Calculated properties

amorphous Hf67Si27Zr6 oxide | r²SCAN+rVV10 (remark: a learned potential made the glass) | harmonic heat capacity (100 K) 0.132 J/(g K) | harmonic heat capacity (150 K) 0.198 J/(g K) | harmonic heat capacity (200 K) 0.250 J/(g K) | harmonic heat capacity (250 K) 0.291 J/(g K) | harmonic heat capacity (300 K) 0.323 J/(g K) | harmonic heat capacity (400 K) 0.366 J/(g K)
amorphous Si53Zn18B16Al13 oxide | r²SCAN+rVV10 (remark: a learned potential made the glass) | harmonic heat capacity (100 K) 0.270 J/(g K) | harmonic heat capacity (150 K) 0.407 J/(g K) | harmonic heat capacity (200 K) 0.521 J/(g K) | harmonic heat capacity (250 K) 0.617 J/(g K) | harmonic heat capacity (300 K) 0.697 J/(g K) | harmonic heat capacity (400 K) 0.818 J/(g K)
LaHfZrScOx glass (La:Hf:Zr:Sc = 49:23:16:12) | r²SCAN+rVV10 (remark: a learned potential made the glass) | harmonic heat capacity (100 K) 0.158 J/(g K) | harmonic heat capacity (150 K) 0.231 J/(g K) | harmonic heat capacity (200 K) 0.284 J/(g K) | harmonic heat capacity (250 K) 0.321 J/(g K) | harmonic heat capacity (300 K) 0.347 J/(g K) | harmonic heat capacity (400 K) 0.378 J/(g K)
amorphous Hf51Al26Ti23 oxide | r²SCAN+rVV10 (remark: a learned potential made the glass) | harmonic heat capacity (500 K) 0.448 J/(g K) | harmonic heat capacity (600 K) 0.466 J/(g K)
amorphous Al55Si26P19 oxide | r²SCAN+rVV10 (remark: a learned potential made the glass) | harmonic heat capacity (100 K) 0.253 J/(g K) | harmonic heat capacity (150 K) 0.413 J/(g K) | harmonic heat capacity (200 K) 0.549 J/(g K) | harmonic heat capacity (250 K) 0.663 J/(g K) | harmonic heat capacity (300 K) 0.756 J/(g K) | harmonic heat capacity (400 K) 0.893 J/(g K)
amorphous Ge38As28Se34 | r²SCAN+rVV10 (remark: a learned potential made the glass) | harmonic heat capacity (100 K) 0.223 J/(g K) | harmonic heat capacity (150 K) 0.271 J/(g K) | harmonic heat capacity (200 K) 0.294 J/(g K) | harmonic heat capacity (250 K) 0.306 J/(g K) | harmonic heat capacity (300 K) 0.313 J/(g K) | harmonic heat capacity (400 K) 0.321 J/(g K)
TaHfOx glass (Ta:Hf = 55:45) | r²SCAN+rVV10 (remark: a learned potential made the glass) | harmonic heat capacity (100 K) 0.123 J/(g K) | harmonic heat capacity (150 K) 0.179 J/(g K) | harmonic heat capacity (200 K) 0.223 J/(g K) | harmonic heat capacity (250 K) 0.257 J/(g K) | harmonic heat capacity (300 K) 0.281 J/(g K) | harmonic heat capacity (400 K) 0.314 J/(g K)
SiC glass (atomic ratio Si:C = 72:28, density 2.301 g/cm³) | r²SCAN+rVV10 (remark: a learned potential made the glass) | harmonic heat capacity (100 K) 0.244 J/(g K) | harmonic heat capacity (150 K) 0.424 J/(g K) | harmonic heat capacity (200 K) 0.567 J/(g K) | harmonic heat capacity (250 K) 0.675 J/(g K) | harmonic heat capacity (300 K) 0.755 J/(g K) | harmonic heat capacity (400 K) 0.860 J/(g K)
GeSbSe glass (atomic ratio Ge:Sb:Se = 30:10:60) | r²SCAN+rVV10 (remark: a learned potential made the glass) | harmonic heat capacity (100 K) 0.216 J/(g K) | harmonic heat capacity (150 K) 0.256 J/(g K) | harmonic heat capacity (200 K) 0.275 J/(g K) | harmonic heat capacity (250 K) 0.286 J/(g K) | harmonic heat capacity (300 K) 0.292 J/(g K) | harmonic heat capacity (400 K) 0.298 J/(g K)
non-crystalline Co–Nb (84 at.% Co and 16 at.% Nb) | r2SCAN meta-GGA (remark: a learned potential made the glass; some cells are partly ordered) | harmonic heat capacity (500 K) 0.377 J/(g K) | harmonic heat capacity (600 K) 0.380 J/(g K)
amorphous Ge29Sb19Se29Te23 | r²SCAN+rVV10 (remark: a learned potential made the glass) | harmonic heat capacity (100 K) 0.197 J/(g K) | harmonic heat capacity (150 K) 0.226 J/(g K) | harmonic heat capacity (200 K) 0.239 J/(g K) | harmonic heat capacity (250 K) 0.245 J/(g K) | harmonic heat capacity (300 K) 0.249 J/(g K) | harmonic heat capacity (400 K) 0.253 J/(g K)
non-crystalline Ni–Nb–Si (52 at.% Ni, 19 at.% Nb and 29 at.% Si) | r2SCAN meta-GGA (remark: a learned potential made the glass) | harmonic heat capacity (500 K) 0.425 J/(g K) | harmonic heat capacity (600 K) 0.430 J/(g K)
Ge–Se–S glass (16 at.% Ge, 57 at.% Se and 27 at.% S) | r²SCAN+rVV10 (remark: a learned potential made the glass) | harmonic heat capacity (100 K) 0.241 J/(g K) | harmonic heat capacity (150 K) 0.295 J/(g K) | harmonic heat capacity (200 K) 0.325 J/(g K) | harmonic heat capacity (250 K) 0.342 J/(g K) | harmonic heat capacity (300 K) 0.353 J/(g K) | harmonic heat capacity (400 K) 0.365 J/(g K)
Sn–As–Sb–Se glass (15 at.% Sn, 20 at.% As, 35 at.% Sb and 30 at.% Se) | r²SCAN+rVV10 (remark: a learned potential made the glass) | harmonic heat capacity (100 K) 0.196 J/(g K) | harmonic heat capacity (150 K) 0.223 J/(g K) | harmonic heat capacity (200 K) 0.235 J/(g K) | harmonic heat capacity (250 K) 0.241 J/(g K) | harmonic heat capacity (300 K) 0.244 J/(g K) | harmonic heat capacity (400 K) 0.247 J/(g K)
As–Se glass (26 at.% As and 74 at.% Se) | r²SCAN+rVV10 (remark: a learned potential made the glass) | harmonic heat capacity (500 K) 0.314 J/(g K) | harmonic heat capacity (600 K) 0.316 J/(g K)
ZnZrGaOx glass (Zn:Zr:Ga = 65:28:7) | r²SCAN+rVV10 (remark: a learned potential made the glass) | harmonic heat capacity (100 K) 0.220 J/(g K) | harmonic heat capacity (150 K) 0.319 J/(g K) | harmonic heat capacity (200 K) 0.394 J/(g K) | harmonic heat capacity (250 K) 0.447 J/(g K) | harmonic heat capacity (300 K) 0.486 J/(g K) | harmonic heat capacity (400 K) 0.533 J/(g K)